Simulation summary

Q: What does PBEsol give for a neutral At vacancy in MgH4O2At2 in C2/m (36-atom cell) (remark: doubtful: the moment doesn't fit the electron count, so bands are partly filled on this k-mesh)?
A: The net magnetic moment of the simulation cell (spin only) is 0.778 Bohr magnetons and the largest on-site spin moment is 0.042 Bohr magnetons.

Q: What does HSE12s give for the (1 1 0) surface plane of Li$_2$PtAl intermetallic in F$\bar{4}$3m (12.7 Å slab)?
A: The computed electronic band gap is 0.00 eV.

Task: estimate the HISS result for the (100) surface of SrAs in Immm (6.9 Å film).
Answer: IP 3.22 eV

Q: What does HSE06 give for CuYSTe in P2$_1$/c?
A: The average volume per atom is 21.6 Å3/atom.

Task: estimate the PBEsol result for a La$_{Sr}$ center in SrRhAs (strontium rhodium arsenide) in P6$_3$/mmc (sublattice concentration 1/8).
Answer: density of states within about 0.4 eV of the Fermi energy 0.761 states/eV per atom

Q: What does HSE06 give for a Ga$_{Ge}$ center in clinopyroxene ZnCaGe$_2$O$_6$ in C2/c (sublattice concentration 1/8)?
A: The computed largest gap near E$_F$ is 2.499 eV, the computed energy separation between the highest filled and lowest empty states is 1.923 eV, the net magnetic moment of the simulation cell (spin only) is 1 Bohr magnetons and the largest on-site spin moment is 0.795 Bohr magnetons.

Q: What does PET-OMat-S+D3(BJ) (machine-learned potential) give for Cs$_3$Ag$_3$As$_2$ (cesium silver arsenide) in R$\bar{3}$m?
A: The E$_{form}$ is -0.30 eV per atom.

Q: What does MACE-MPA-0 (machine-learned potential) give for the (0 0 1) surface plane of ScAu$_2$Si (scandium gold silicide) in Cmcm (6.9 Å slab) (remark: doubtful: the cells may differ in a second way, such as a distortion that only some of them made, so their differences needn't come from the stated change)?
A: The specific surface energy is 1.28 J/m^2.

Task: estimate the PBEsol result for a neutral Va$_{O}$ center (site 1 of 4) in Mg$_2$V$_2$O$_7$ (magnesium vanadium oxide) in C2/c (supercell of 44 atoms).
Answer: computed energy separation between the highest filled and lowest empty states 1.521 eV

Q: What does r²SCAN give for Nb substituting for Ta in Ta2RhAl3 in P63/mmc (1 in 12)?
A: The unit cell dimension a is 5.150 angstrom, the c lattice constant is 7.953 angstrom, the average nearest-neighbor distance at the 16-coordinate dopant site is 2.999 angstrom and the change in average atomic volume is 0.112 %.

Task: estimate the r²SCAN result for a Mo$_{Ta}$ center in ScTaCr$_4$ intermetallic in F$\bar{4}$3m (doped with 12.5% molybdenum).
Answer: unit cell dimension a 6.950 angstrom, average nearest-neighbor distance at the 16-coordinate dopant site 2.903 angstrom and change in average atomic volume -0.392 %

Task: estimate the HSE06 result for a sheet of FeCoTe4 in P2/m (2 layers).
Answer: total magnetic moment per atom 0.33 μB per atom

Task: estimate the PET-MAD-S 1.6 (machine-learned potential) result for an Al$_{Sn}$ center in Hf$_5$SnSb$_2$ (hafnium tin antimonide) in C2/c (sublattice concentration 1/4).
Answer: substitutional energy -0.63 eV

Task: estimate the PET-OMat-S (machine-learned potential) result for Y$_4$Zn$_4$AlPb intermetallic in P4/m.
Answer: v$_t$ (polycrystal) 2.292 km/s and Debye temperature from elastic constants 268.5 K

Task: estimate the r2SCAN+rVV10 result for a Re$_{Hf}$ center in 1T-HfS$_2$ (sublattice concentration 1/9).
Answer: substitutional energy 4.89 eV

Q: What does HSE06 give for an As$_{Te}$ center in In$_2$Ag$_2$S$_3$Te in C2 (doped with 20% arsenic)?
A: The unit cell dimension a is 13.00 angstrom, the lattice parameter b is 6.001 angstrom, the c lattice constant is 6.100 angstrom, the average nearest-neighbor distance at the 4-coordinate dopant site is 2.628 angstrom and the change in average atomic volume is -1.070 %.